Calculated properties

compound, system, method, remark, result
amorphous Al2O3 with 7.2 OH/nm², "reaction O-H* + MoO2Cl2 → O-MoO2Cl* + HCl at a full inhibitor layer of pinacolborane (bound by HBpin + H* → BC6H12O2* + H2; 2.7 per nm²), less one molecule per cell,, 1.11 nm² cell", HSE06-D3(BJ)//r²SCAN+rVV10, not checked against measurements; one patch of a glass that a learned potential made; the slab has a lower form, transition-state energy (relative to the separated reactants) -0.63 eV; activation barrier (from the adsorbed state) 1.01 eV
amorphous HfO2 with 6.7 OH per nm², "reaction O-[C3H9Si]* + InCp → O-In* + [C3H9Si]C5H5 (InCp = (cyclopentadienyl)indium) at a full inhibitor layer of (dimethylamino)trimethylsilane (bound by SiMe3(NMe2) + H* → SiC3H9* + C2H7N; 2.5 per nm²), 1.19 nm² cell", r²SCAN+rVV10, "not checked against measurements; a higher saddle may lie on the way; from a constrained structure, not a true saddle; one patch of a glass that a learned potential made", transition-state energy (relative to the separated reactants) 2.05 eV; activation barrier (from the adsorbed state) 2.73 eV
clean TiN (100) facet, "reaction Mo(CO)6 → Mo(CO)5* + CO* at a full inhibitor layer of pyridine (bound by pyridine → C5H4N* + ½ H2; 4.5 per nm²), 1.78 nm² cell", rev-vdW-DF2//r²SCAN+rVV10, "not checked against measurements; from a constrained structure, not a true saddle; the inhibitors move aside, over an unknown barrier", "transition-state energy (relative to the separated reactants) 4.17 eV; shift of the transition-state energy by the inhibitor (inhibited less uninhibited surface, each at its best site) 4.74 eV"
Cu(111) (clean surface), "reaction [C4H7O2]* + HfCp(NMe2)3 → NMe2* + [C4H7O2]Hf(C5H5)(NMe2)2* (HfCp(NMe2)3 = (cyclopentadienyl)tris(dimethylamido)hafnium) at a full inhibitor layer of butanoic acid (bound by nPrCOOH → C4H7O2* + ½ H2; 6.1 per nm²), 1.48 nm² cell", optB88-vdW//r²SCAN+rVV10, "not checked against measurements; a surface atom is drawn up, over an unknown barrier; from a constrained structure, not a true saddle", transition-state energy (relative to the separated reactants) 4.95 eV; activation barrier (from the adsorbed state) 5.70 eV
"distorted cubic TaN(100), bare", "reaction Mo(cht)(CO)3 → MoC10H8O3* (in which its C bonds to the surface's N; Mo(cht)(CO)3 = tricarbonyl(cycloheptatriene)molybdenum), 1.54 nm² cell", rev-vdW-DF2//r²SCAN+rVV10, r2SCAN+rVV10 missed its lab check on barriers; a structure isn't fully relaxed; its electronic state is in doubt; the ideal slab's distortion is peculiar to this cell, transition-state energy (relative to the separated reactants) -1.63 eV
amorphous SiO2 with 4.1 OH/nm², "reaction O-[C3H9Si]* + Mn(iPr-amd)2 → O-Mn(iPr-amd)* + [C3H9Si]iPr-amd (Mn(iPr-amd)2 = bis(N,N'-diisopropylacetamidinato)manganese) at a full inhibitor layer of (dimethylamino)trimethylsilane (bound by SiMe3(NMe2) + H* → SiC3H9* + C2H7N; 2.8 per nm²), less one molecule per cell,, 1.45 nm² cell", ωB97M-V//r²SCAN+rVV10, not checked against measurements; a higher saddle may lie on the way; an unconfirmed saddle; one patch of a glass that a learned potential made; the slab has a lower form, transition-state energy (relative to the separated reactants) 1.70 eV
bare Ru(0001), "reaction [C5H14NSi]* + CoCp2 → C5H5* + [C5H14NSi]Co(C5H5)* (CoCp2 = bis(cyclopentadienyl)cobalt) at a full inhibitor layer of (dimethylamino)trimethylsilane (bound by SiMe3(NMe2) → SiC5H14N* + ½ H2; 1.9 per nm²), 1.57 nm² cell", rev-vdW-DF2//r²SCAN+rVV10, "not checked against measurements; from a constrained structure, not a true saddle; its electronic state is in doubt", transition-state energy (relative to the separated reactants) 3.63 eV; activation barrier (from the adsorbed state) 4.20 eV
"W(110), with half a layer of O in threefold hollows (2×1)", "reaction Hf(NMe2)4 → Hf(NMe2)3* + NMe2* (Hf(NMe2)4 = tetrakis(dimethylamido)hafnium) at a full inhibitor layer of butanethiol (bound by BuSH → C4H9S* + ½ H2; 5.3 per nm²), 1.70 nm² cell", r²SCAN+rVV10, "not checked against measurements; from a constrained structure, not a true saddle", transition-state energy (relative to the separated reactants) 5.71 eV; activation barrier (from the adsorbed state) 6.35 eV
"Si0.5Ge0.5(100) carrying OH on the Si and H on the Ge of each dimer, alternately on either side of the row", "reaction O-H* + Hf(NMe2)4 → O-Hf(NMe2)3* + HNMe2 (Hf(NMe2)4 = tetrakis(dimethylamido)hafnium) at a full inhibitor layer of (dimethylamino)trimethylsilane (bound by SiMe3(NMe2) + H* → SiC3H9* + C2H7N; 3.3 per nm²), less one molecule per cell,, 1.22 nm² cell", optB88-vdW//r²SCAN+rVV10, "not checked against measurements; from a constrained structure, not a true saddle; one random arrangement of the alloy", transition-state energy (relative to the separated reactants) -0.90 eV; activation barrier (from the adsorbed state) 0.16 eV
Mo(110) (clean surface), "reaction InCp → C5H4In* + H* (by C-H scission; InCp = (cyclopentadienyl)indium) at a full inhibitor layer of butanethiol (bound by BuSH → C4H9S* + ½ H2; 5.9 per nm²), 1.54 nm² cell", rev-vdW-DF2//r²SCAN+rVV10, "not checked against measurements; the inhibitors move aside, over an unknown barrier; the top may be a constrained point on the way into the layer", "transition-state energy (relative to the separated reactants) 2.93 eV; shift of the transition-state energy by the inhibitor (inhibited less uninhibited surface, each at its best site) 4.92 eV"
"Mo native oxide, modeled as a-MoO3 with 4.1 OH/nm²", "reaction Ru(tmm)(CO)3 → Ru(tmm)(CO)2* + CO (Ru(tmm)(CO)3 = tricarbonyl(trimethylenemethane)ruthenium) at a full inhibitor layer of pyridine (bound by pyridine → C5H4N* + H*; 2.0 per nm²), less one molecule per cell,, 1.46 nm² cell", rev-vdW-DF2//r²SCAN+rVV10, "not checked against measurements; from a constrained structure, not a true saddle; one patch of a glass that a learned potential made", "transition-state energy (relative to the separated reactants) 1.13 eV; activation barrier (from the adsorbed state) 1.79 eV; shift of the transition-state energy by the inhibitor (inhibited less uninhibited surface, each at its best site) 0.27 eV"
"NH2/NH-terminated amorphous Si3N4 (4.3 NH2/nm², 4.3 NH/nm²)", "reaction [C2H5S2]* + Ru(tmm)(CO)3 → [C2H5S2]Ru(tmm)(CO)2* + CO (Ru(tmm)(CO)3 = tricarbonyl(trimethylenemethane)ruthenium) at a full inhibitor layer of 1,2-ethanedithiol (bound by ethanedithiol + NH2* → C2H5S2* + NH3; 3.4 per nm²), less one molecule per cell,, 1.16 nm² cell", HSE06-D3(BJ)//r²SCAN+rVV10, not checked against measurements; an unconfirmed saddle; its edge-sharing tetrahedra may be unusually reactive; one patch of a glass that a learned potential made; the reference layer relaxed to a lower form; the slab has a lower form, transition-state energy (relative to the separated reactants) 1.14 eV
hydroxylated m-ZrO2(-111) surface (4.5 bridging OH/nm²), "reaction Zr(NMe2)4 → Zr(NMe2)3* + NMe2* (Zr(NMe2)4 = tetrakis(dimethylamido)zirconium) at a full inhibitor layer of acetylacetone (enol) (bound by Hacac + OH* → C5H7O2* + H2O; 3.0 per nm²), 1.33 nm² cell", ωB97M-V//r²SCAN+rVV10, "not checked against measurements; from a constrained structure, not a true saddle", "transition-state energy (relative to the separated reactants) 2.68 eV; activation barrier (from the adsorbed state) 3.44 eV; shift of the transition-state energy by the inhibitor (inhibited less uninhibited surface, each at its best site) 4.57 eV"
bare C54-phase TiSi2(001), "reaction Hf(MeCp)2Me(OMe) → Hf(MeCp)2(OMe)* + Me* (Hf(MeCp)2Me(OMe) = methoxo(methyl)bis(methylcyclopentadienyl)hafnium), 1.57 nm² cell", rev-vdW-DF2//r²SCAN+rVV10, r2SCAN+rVV10 missed its lab check on barriers; the saddle may be that of another motion; the slab has a lower form, transition-state energy (relative to the separated reactants) -1.40 eV
bare Co(0001), "reaction CoCp(CO)2 → Co(C5H5)(CO)* + CO* (CoCp(CO)2 = dicarbonyl(cyclopentadienyl)cobalt) at a full inhibitor layer of aniline (bound by aniline → C6H6N* + ½ H2; 2.0 per nm²), less one molecule per cell,, 1.47 nm² cell", optB88-vdW//r²SCAN+rVV10, "not checked against measurements; from a constrained structure, not a true saddle", "transition-state energy (relative to the separated reactants) -2.65 eV; activation barrier (from the adsorbed state) 0.02 eV; shift of the transition-state energy by the inhibitor (inhibited less uninhibited surface, each at its best site) -0.32 eV"
"bare CoSi2(111), ending in a Si-Co-Si trilayer", "reaction [C4H9S]* + HfCl4 → Cl* + [C4H9S]HfCl3 at a full inhibitor layer of butanethiol (bound by BuSH → C4H9S* + H*; 3.6 per nm²), less one molecule per cell,, 1.10 nm² cell", rev-vdW-DF2//r²SCAN+rVV10, not checked against measurements, transition-state energy (relative to the separated reactants) -0.14 eV; activation barrier (from the adsorbed state) 0.43 eV; reaction energy (from the separated reactants to the adsorbed products) -0.21 eV; reaction energy (from the separated reactants to the separated products) 1.12 eV